Relaxed structures from a DFT study of N2O adsorbed on Ru(0001) precovered with 9.8 O per nm²

They can include metastable forms and reference structures, such as a clean host or a free molecule. Learned potentials proposed many of the starting structures, and made any amorphous part.

A slab (N2O11Ru64), relaxed in rev-vdW-DF2 with the first 32 atoms held:
77
Lattice="10.8425 0 0 -5.4212 9.3898 0 0 0 25" pbc="T T F"
Ru 0 1.565 6
Ru 2.711 1.565 6
Ru 5.421 1.565 6
Ru 8.132 1.565 6
Ru -1.355 3.912 6
Ru 1.355 3.912 6
Ru 4.066 3.912 6
Ru 6.777 3.912 6
Ru -2.711 6.26 6
Ru 0 6.26 6
Ru 2.711 6.26 6
Ru 5.421 6.26 6
Ru -4.066 8.607 6
Ru -1.355 8.607 6
Ru 1.355 8.607 6
Ru 4.066 8.607 6
Ru 1.355 0.783 8.138
Ru 4.066 0.783 8.138
Ru 6.777 0.783 8.138
Ru 9.487 0.783 8.138
Ru 0 3.13 8.138
Ru 2.711 3.13 8.138
Ru 5.421 3.13 8.138
Ru 8.132 3.13 8.138
Ru -1.355 5.477 8.138
Ru 1.355 5.477 8.138
Ru 4.066 5.477 8.138
Ru 6.777 5.477 8.138
Ru -2.711 7.825 8.138
Ru 0 7.825 8.138
Ru 2.711 7.825 8.138
Ru 5.421 7.825 8.138
Ru 1.358 3.908 10.245
Ru 4.064 3.904 10.238
Ru 6.771 3.911 10.245
Ru -2.714 6.264 10.237
Ru -0.005 6.269 10.237
Ru -4.064 8.612 10.241
Ru 1.348 8.608 10.24
Ru -0.002 1.56 10.261
Ru 2.699 1.58 10.304
Ru 5.428 1.58 10.303
Ru 8.13 1.559 10.262
Ru -1.359 3.913 10.333
Ru 2.695 6.269 10.311
Ru 5.432 6.263 10.307
Ru -1.356 8.599 10.3
Ru 4.063 8.61 10.267
Ru 1.382 0.791 12.418
Ru 4.066 0.787 12.397
Ru 6.748 0.791 12.416
Ru -0.007 3.127 12.419
Ru 2.725 3.133 12.401
Ru 5.406 3.138 12.399
Ru 8.138 3.125 12.423
Ru -1.357 5.485 12.411
Ru 1.337 5.49 12.394
Ru 4.066 5.526 12.378
Ru 6.792 5.488 12.396
Ru -2.717 7.843 12.394
Ru 0.002 7.846 12.395
Ru 2.728 7.778 12.443
Ru 5.405 7.778 12.44
Ru 9.487 0.807 12.508
O 1.368 3.922 13.637
O 6.765 3.92 13.641
O 4.066 3.984 13.634
O 0.062 1.605 13.691
O 8.069 1.603 13.692
O -2.707 6.278 13.655
O -0.006 6.281 13.653
O 4.068 8.514 13.692
O -4.025 8.615 13.659
O 1.317 8.615 13.658
N 4.079 0.791 14.45
N 4.094 0.767 15.587
O 4.111 0.745 16.769

A slab (N2O11Ru64), relaxed in rev-vdW-DF2 with the first 32 atoms held:
77
Lattice="10.8425 0 0 -5.4212 9.3898 0 0 0 25" pbc="T T F"
Ru 0 1.565 6
Ru 2.711 1.565 6
Ru 5.421 1.565 6
Ru 8.132 1.565 6
Ru -1.355 3.912 6
Ru 1.355 3.912 6
Ru 4.066 3.912 6
Ru 6.777 3.912 6
Ru -2.711 6.26 6
Ru 0 6.26 6
Ru 2.711 6.26 6
Ru 5.421 6.26 6
Ru -4.066 8.607 6
Ru -1.355 8.607 6
Ru 1.355 8.607 6
Ru 4.066 8.607 6
Ru 1.355 0.783 8.138
Ru 4.066 0.783 8.138
Ru 6.777 0.783 8.138
Ru 9.487 0.783 8.138
Ru 0 3.13 8.138
Ru 2.711 3.13 8.138
Ru 5.421 3.13 8.138
Ru 8.132 3.13 8.138
Ru -1.355 5.477 8.138
Ru 1.355 5.477 8.138
Ru 4.066 5.477 8.138
Ru 6.777 5.477 8.138
Ru -2.711 7.825 8.138
Ru 0 7.825 8.138
Ru 2.711 7.825 8.138
Ru 5.421 7.825 8.138
Ru -1.367 3.914 10.249
Ru 1.365 8.598 10.249
Ru 4.065 8.588 10.249
Ru 0.003 1.573 10.272
Ru 2.712 1.575 10.28
Ru 5.415 1.586 10.266
Ru 8.116 1.584 10.307
Ru 1.351 3.896 10.267
Ru 4.081 3.92 10.254
Ru 6.771 3.894 10.271
Ru -2.701 6.271 10.264
Ru -0.027 6.264 10.299
Ru 2.724 6.277 10.28
Ru 5.409 6.278 10.3
Ru -4.062 8.587 10.254
Ru -1.371 8.594 10.268
Ru 4.072 0.786 12.427
Ru 6.78 0.812 12.425
Ru 9.451 0.793 12.36
Ru 1.364 0.891 12.417
Ru 0.07 3.068 12.41
Ru 2.617 3.097 12.411
Ru 8.171 3.079 12.44
Ru -1.333 5.484 12.418
Ru 1.347 5.511 12.365
Ru 4.047 5.514 12.357
Ru 6.765 5.494 12.425
Ru 0.004 7.795 12.406
Ru 2.74 7.787 12.409
Ru 5.391 7.814 12.429
Ru 5.413 3.131 12.473
Ru -2.713 7.827 12.467
O -1.261 3.876 13.637
O 6.799 3.921 13.647
O 3.963 4.011 13.615
O 1.387 8.551 13.623
O -4.111 8.674 13.621
O 4.051 8.668 13.649
O 5.407 1.558 13.683
O -2.708 6.244 13.668
O -1.336 8.605 13.654
O 1.351 2.369 13.82
N 1.326 5.415 14.421
N 1.274 5.18 15.533
O 1.224 4.956 16.692

A slab (N2O11Ru64), relaxed in rev-vdW-DF2 with the first 32 atoms held:
77
Lattice="10.8425 0 0 -5.4212 9.3898 0 0 0 25" pbc="T T F"
Ru 0 1.565 6
Ru 2.711 1.565 6
Ru 5.421 1.565 6
Ru 8.132 1.565 6
Ru -1.355 3.912 6
Ru 1.355 3.912 6
Ru 4.066 3.912 6
Ru 6.777 3.912 6
Ru -2.711 6.26 6
Ru 0 6.26 6
Ru 2.711 6.26 6
Ru 5.421 6.26 6
Ru -4.066 8.607 6
Ru -1.355 8.607 6
Ru 1.355 8.607 6
Ru 4.066 8.607 6
Ru 1.355 0.783 8.138
Ru 4.066 0.783 8.138
Ru 6.777 0.783 8.138
Ru 9.487 0.783 8.138
Ru 0 3.13 8.138
Ru 2.711 3.13 8.138
Ru 5.421 3.13 8.138
Ru 8.132 3.13 8.138
Ru -1.355 5.477 8.138
Ru 1.355 5.477 8.138
Ru 4.066 5.477 8.138
Ru 6.777 5.477 8.138
Ru -2.711 7.825 8.138
Ru 0 7.825 8.138
Ru 2.711 7.825 8.138
Ru 5.421 7.825 8.138
Ru 4.082 3.919 10.241
Ru 6.771 3.891 10.245
Ru -4.065 8.591 10.241
Ru 0.011 1.57 10.271
Ru 2.7 1.574 10.257
Ru 5.424 1.588 10.274
Ru 8.117 1.59 10.275
Ru -1.372 3.923 10.269
Ru 1.353 3.917 10.293
Ru -2.693 6.261 10.263
Ru -0.025 6.262 10.259
Ru 2.727 6.27 10.27
Ru 5.403 6.269 10.348
Ru -1.367 8.587 10.298
Ru 1.358 8.605 10.255
Ru 4.068 8.596 10.263
Ru 6.754 0.825 12.341
Ru 9.462 0.796 12.341
Ru 4.089 0.768 12.358
Ru 1.377 0.882 12.401
Ru 0.086 3.055 12.423
Ru 2.634 3.081 12.403
Ru 5.455 3.1 12.399
Ru 8.131 3.062 12.43
Ru 1.358 5.504 12.432
Ru 4.059 5.482 12.429
Ru 6.764 5.48 12.432
Ru -2.701 7.826 12.397
Ru -0.042 7.844 12.421
Ru 5.419 7.836 12.441
Ru -1.333 5.492 12.49
Ru 2.747 7.834 12.499
O -1.296 3.797 13.634
O 4.049 3.839 13.605
O -4.025 8.676 13.616
O 1.289 8.749 13.63
O 6.777 3.863 13.674
O 2.739 6.214 13.703
O -2.749 6.299 13.68
O 0.03 6.29 13.693
O 4.105 8.741 13.676
O 1.383 2.332 13.82
N 4 0.829 14.418
N 3.781 0.94 15.529
O 3.576 1.045 16.687

A slab (N2O11Ru64), relaxed in rev-vdW-DF2 with the first 32 atoms held:
77
Lattice="10.8425 0 0 -5.4212 9.3898 0 0 0 25" pbc="T T F"
Ru 0 1.565 6
Ru 2.711 1.565 6
Ru 5.421 1.565 6
Ru 8.132 1.565 6
Ru -1.355 3.912 6
Ru 1.355 3.912 6
Ru 4.066 3.912 6
Ru 6.777 3.912 6
Ru -2.711 6.26 6
Ru 0 6.26 6
Ru 2.711 6.26 6
Ru 5.421 6.26 6
Ru -4.066 8.607 6
Ru -1.355 8.607 6
Ru 1.355 8.607 6
Ru 4.066 8.607 6
Ru 1.355 0.783 8.138
Ru 4.066 0.783 8.138
Ru 6.777 0.783 8.138
Ru 9.487 0.783 8.138
Ru 0 3.13 8.138
Ru 2.711 3.13 8.138
Ru 5.421 3.13 8.138
Ru 8.132 3.13 8.138
Ru -1.355 5.477 8.138
Ru 1.355 5.477 8.138
Ru 4.066 5.477 8.138
Ru 6.777 5.477 8.138
Ru -2.711 7.825 8.138
Ru 0 7.825 8.138
Ru 2.711 7.825 8.138
Ru 5.421 7.825 8.138
Ru -2.709 6.262 10.236
Ru 2.706 6.268 10.239
Ru 4.054 8.618 10.25
Ru 2.709 1.549 10.255
Ru -0.004 1.567 10.3
Ru 5.418 1.568 10.268
Ru 8.133 1.551 10.254
Ru -1.366 3.926 10.283
Ru 1.361 3.923 10.281
Ru 4.071 3.909 10.258
Ru 6.768 3.915 10.257
Ru -0.001 6.244 10.26
Ru 5.42 6.259 10.331
Ru -4.065 8.618 10.251
Ru -1.374 8.614 10.285
Ru 1.368 8.609 10.284
Ru 4.075 0.729 12.422
Ru 6.77 0.73 12.42
Ru 2.709 3.125 12.42
Ru 8.13 3.126 12.42
Ru -0.001 3.189 12.372
Ru -1.282 5.444 12.415
Ru 1.28 5.443 12.412
Ru 4.07 5.473 12.412
Ru 6.773 5.473 12.409
Ru -2.711 7.842 12.389
Ru -0.001 7.818 12.35
Ru 2.707 7.845 12.391
Ru 5.419 7.804 12.423
Ru 1.388 0.779 12.471
Ru 9.453 0.779 12.474
Ru 5.421 3.166 12.498
O 0.002 1.686 13.624
O -2.659 6.268 13.597
O 2.658 6.268 13.595
O 5.424 1.452 13.653
O 2.747 1.563 13.668
O 8.099 1.565 13.672
O 4.011 3.962 13.688
O 6.829 3.964 13.69
O -4.049 8.549 13.676
O 4.049 8.548 13.678
N 0.004 5.339 14.106
O 0.006 7.546 14.413
N -0.001 6.337 14.885

A slab (N2O11Ru64), relaxed in rev-vdW-DF2 with the first 32 atoms held:
77
Lattice="10.8425 0 0 -5.4212 9.3898 0 0 0 25" pbc="T T F"
Ru 0 1.565 6
Ru 2.711 1.565 6
Ru 5.421 1.565 6
Ru 8.132 1.565 6
Ru -1.355 3.912 6
Ru 1.355 3.912 6
Ru 4.066 3.912 6
Ru 6.777 3.912 6
Ru -2.711 6.26 6
Ru 0 6.26 6
Ru 2.711 6.26 6
Ru 5.421 6.26 6
Ru -4.066 8.607 6
Ru -1.355 8.607 6
Ru 1.355 8.607 6
Ru 4.066 8.607 6
Ru 1.355 0.783 8.138
Ru 4.066 0.783 8.138
Ru 6.777 0.783 8.138
Ru 9.487 0.783 8.138
Ru 0 3.13 8.138
Ru 2.711 3.13 8.138
Ru 5.421 3.13 8.138
Ru 8.132 3.13 8.138
Ru -1.355 5.477 8.138
Ru 1.355 5.477 8.138
Ru 4.066 5.477 8.138
Ru 6.777 5.477 8.138
Ru -2.711 7.825 8.138
Ru 0 7.825 8.138
Ru 2.711 7.825 8.138
Ru 5.421 7.825 8.138
Ru 6.765 3.903 10.248
Ru -2.708 6.275 10.249
Ru 0 1.581 10.26
Ru 2.69 1.577 10.286
Ru 5.426 1.586 10.277
Ru 8.125 1.569 10.296
Ru -1.343 3.905 10.263
Ru 1.341 3.904 10.26
Ru 4.077 3.908 10.25
Ru -0.007 6.263 10.296
Ru 2.709 6.277 10.268
Ru 5.417 6.262 10.343
Ru -4.056 8.6 10.25
Ru -1.371 8.593 10.277
Ru 1.363 8.603 10.255
Ru 4.051 8.6 10.268
Ru 1.381 0.786 12.403
Ru 4.05 0.792 12.366
Ru 6.753 0.82 12.357
Ru 9.469 0.796 12.429
Ru 2.72 3.106 12.403
Ru 5.444 3.098 12.405
Ru 8.102 3.091 12.432
Ru -1.336 5.523 12.432
Ru 1.335 5.486 12.429
Ru 4.08 5.492 12.441
Ru 6.762 5.486 12.448
Ru -2.671 7.821 12.405
Ru -0.044 7.827 12.357
Ru 5.415 7.805 12.441
Ru -0.001 3.13 12.463
Ru 2.699 7.832 12.476
O -1.378 3.926 13.644
O 4.095 3.851 13.64
O -3.998 8.613 13.64
O 1.213 8.689 13.625
O 0.015 1.548 13.654
O 1.378 3.908 13.654
O 6.759 3.865 13.678
O -2.678 6.299 13.678
O 2.69 6.253 13.673
O 4.062 8.629 13.673
N 4.028 0.806 14.426
N 3.963 0.85 15.56
O 3.9 0.892 16.74

A slab (N2O11Ru64), relaxed in rev-vdW-DF2 with the first 32 atoms held:
77
Lattice="10.8425 0 0 -5.4212 9.3898 0 0 0 25" pbc="T T F"
Ru 0 1.565 6
Ru 2.711 1.565 6
Ru 5.421 1.565 6
Ru 8.132 1.565 6
Ru -1.355 3.912 6
Ru 1.355 3.912 6
Ru 4.066 3.912 6
Ru 6.777 3.912 6
Ru -2.711 6.26 6
Ru 0 6.26 6
Ru 2.711 6.26 6
Ru 5.421 6.26 6
Ru -4.066 8.607 6
Ru -1.355 8.607 6
Ru 1.355 8.607 6
Ru 4.066 8.607 6
Ru 1.355 0.783 8.138
Ru 4.066 0.783 8.138
Ru 6.777 0.783 8.138
Ru 9.487 0.783 8.138
Ru 0 3.13 8.138
Ru 2.711 3.13 8.138
Ru 5.421 3.13 8.138
Ru 8.132 3.13 8.138
Ru -1.355 5.477 8.138
Ru 1.355 5.477 8.138
Ru 4.066 5.477 8.138
Ru 6.777 5.477 8.138
Ru -2.711 7.825 8.138
Ru 0 7.825 8.138
Ru 2.711 7.825 8.138
Ru 5.421 7.825 8.138
Ru 2.733 1.572 10.247
Ru -0.004 1.557 10.277
Ru 5.42 1.551 10.259
Ru 8.121 1.573 10.255
Ru -1.382 3.92 10.305
Ru 1.366 3.924 10.268
Ru 4.047 3.919 10.349
Ru 6.788 3.922 10.274
Ru 0.014 6.248 10.257
Ru 2.709 6.24 10.265
Ru 5.425 6.232 10.251
Ru -2.729 6.25 10.264
Ru -4.073 8.612 10.26
Ru -1.36 8.634 10.283
Ru 1.351 8.633 10.275
Ru 4.066 8.619 10.271
Ru 2.683 7.83 12.343
Ru -0.004 7.881 12.349
Ru 1.287 0.709 12.414
Ru 4.07 0.726 12.416
Ru 6.781 0.711 12.439
Ru 9.578 0.738 12.419
Ru 2.696 3.128 12.44
Ru 8.187 3.127 12.443
Ru -0.024 3.158 12.361
Ru -1.37 5.485 12.411
Ru 4.064 5.487 12.438
Ru -2.694 7.848 12.35
Ru 5.419 7.927 12.419
Ru 5.411 3.139 12.45
Ru 1.376 5.464 12.476
Ru 6.78 5.47 12.474
O 2.684 1.5 13.62
O 8.208 1.495 13.633
O 5.403 6.325 13.632
O -2.681 6.363 13.64
O -0.021 6.361 13.606
O 5.408 1.514 13.658
O 1.269 3.834 13.677
O 6.803 3.879 13.684
O 2.734 6.363 13.66
O 0.008 0 13.819
O -1.4 3.562 15.614
N 8.505 3.077 16.168
N 7.61 2.615 16.69

A slab (N2O11Ru64), relaxed in rev-vdW-DF2 with the first 32 atoms held:
77
Lattice="10.8425 0 0 -5.4212 9.3898 0 0 0 25" pbc="T T F"
Ru 0 1.565 6
Ru 2.711 1.565 6
Ru 5.421 1.565 6
Ru 8.132 1.565 6
Ru -1.355 3.912 6
Ru 1.355 3.912 6
Ru 4.066 3.912 6
Ru 6.777 3.912 6
Ru -2.711 6.26 6
Ru 0 6.26 6
Ru 2.711 6.26 6
Ru 5.421 6.26 6
Ru -4.066 8.607 6
Ru -1.355 8.607 6
Ru 1.355 8.607 6
Ru 4.066 8.607 6
Ru 1.355 0.783 8.138
Ru 4.066 0.783 8.138
Ru 6.777 0.783 8.138
Ru 9.487 0.783 8.138
Ru 0 3.13 8.138
Ru 2.711 3.13 8.138
Ru 5.421 3.13 8.138
Ru 8.132 3.13 8.138
Ru -1.355 5.477 8.138
Ru 1.355 5.477 8.138
Ru 4.066 5.477 8.138
Ru 6.777 5.477 8.138
Ru -2.711 7.825 8.138
Ru 0 7.825 8.138
Ru 2.711 7.825 8.138
Ru 5.421 7.825 8.138
Ru 5.408 6.251 10.248
Ru -4.065 8.622 10.248
Ru 0.007 1.557 10.253
Ru 2.696 1.557 10.283
Ru 5.43 1.56 10.256
Ru 8.116 1.558 10.269
Ru -1.357 3.929 10.259
Ru 1.341 3.92 10.29
Ru 4.064 3.929 10.284
Ru 6.769 3.917 10.297
Ru -2.698 6.253 10.264
Ru -0.016 6.253 10.259
Ru 2.722 6.257 10.253
Ru -1.364 8.61 10.297
Ru 1.353 8.624 10.269
Ru 4.061 8.611 10.345
Ru 2.687 3.14 12.34
Ru 1.402 0.788 12.416
Ru 4.013 0.786 12.362
Ru 9.483 0.764 12.447
Ru 0.035 3.136 12.413
Ru 8.113 3.141 12.43
Ru 5.39 3.175 12.364
Ru 1.367 5.444 12.412
Ru 4.085 5.435 12.414
Ru 6.746 5.438 12.431
Ru -0.019 7.836 12.431
Ru 2.723 7.841 12.444
Ru -2.693 7.871 12.432
Ru 6.764 0.79 12.477
Ru -1.354 5.477 12.464
Ru 5.404 7.835 12.45
O 0.073 1.575 13.648
O 5.267 1.653 13.623
O 2.738 6.198 13.639
O -2.734 6.274 13.642
O 8.126 1.589 13.677
O -1.341 3.895 13.654
O 5.403 6.213 13.677
O 0.022 6.257 13.654
O -4.034 8.648 13.679
O 1.332 8.601 13.677
O 2.675 3.319 15.041
N 2.571 2.531 15.938
N 2.479 1.803 16.8

A slab (N2O11Ru64), relaxed in rev-vdW-DF2 with the first 32 atoms held:
77
Lattice="10.8425 0 0 -5.4212 9.3898 0 0 0 25" pbc="T T F"
Ru 0 1.565 6
Ru 2.711 1.565 6
Ru 5.421 1.565 6
Ru 8.132 1.565 6
Ru -1.355 3.912 6
Ru 1.355 3.912 6
Ru 4.066 3.912 6
Ru 6.777 3.912 6
Ru -2.711 6.26 6
Ru 0 6.26 6
Ru 2.711 6.26 6
Ru 5.421 6.26 6
Ru -4.066 8.607 6
Ru -1.355 8.607 6
Ru 1.355 8.607 6
Ru 4.066 8.607 6
Ru 1.355 0.783 8.138
Ru 4.066 0.783 8.138
Ru 6.777 0.783 8.138
Ru 9.487 0.783 8.138
Ru 0 3.13 8.138
Ru 2.711 3.13 8.138
Ru 5.421 3.13 8.138
Ru 8.132 3.13 8.138
Ru -1.355 5.477 8.138
Ru 1.355 5.477 8.138
Ru 4.066 5.477 8.138
Ru 6.777 5.477 8.138
Ru -2.711 7.825 8.138
Ru 0 7.825 8.138
Ru 2.711 7.825 8.138
Ru 5.421 7.825 8.138
Ru 1.359 3.908 10.244
Ru 4.064 3.907 10.245
Ru 6.769 3.911 10.244
Ru -2.714 6.264 10.236
Ru -0.003 6.269 10.237
Ru -4.064 8.611 10.246
Ru 1.347 8.608 10.247
Ru -0.004 1.559 10.261
Ru 2.706 1.576 10.308
Ru 5.419 1.576 10.306
Ru 8.131 1.557 10.263
Ru -1.358 3.913 10.336
Ru 2.694 6.268 10.312
Ru 5.434 6.262 10.307
Ru -1.356 8.607 10.304
Ru 4.064 8.612 10.268
Ru 1.396 0.798 12.431
Ru 4.066 0.784 12.365
Ru 6.733 0.798 12.431
Ru -0.004 3.124 12.418
Ru 2.729 3.119 12.415
Ru 5.404 3.123 12.413
Ru 8.137 3.122 12.423
Ru -1.356 5.487 12.411
Ru 1.337 5.489 12.396
Ru 4.067 5.527 12.381
Ru 6.792 5.488 12.396
Ru -2.704 7.847 12.408
Ru 2.731 7.781 12.441
Ru 5.403 7.779 12.438
Ru -0.01 7.851 12.411
Ru 9.488 0.801 12.511
O 1.369 3.92 13.638
O 6.766 3.919 13.64
O 4.067 3.987 13.635
O 0.061 1.605 13.693
O 8.07 1.602 13.693
O -2.706 6.276 13.657
O -0.005 6.278 13.656
O 4.068 8.515 13.696
O -4.025 8.615 13.656
O 1.318 8.615 13.657
N 4.029 0.83 15.538
N 4.038 0.831 16.675
O 4.049 0.832 17.86
